Crystal	System	Method	Remark	Shortest nonbonded distance from adsorbate H to surface N [Å]	Largest change in H-H bond length on adsorption [Å]
H2 adsorbed on amorphous Si3N4 (NH2: 4.3 nm⁻², NH: 4.3 nm⁻²)	coverage 0.86 per nm², intact	r2SCAN+rVV10	one small patch, and a learned potential made the glass; the surface is metastable, as it has a lower form	2.59	0.008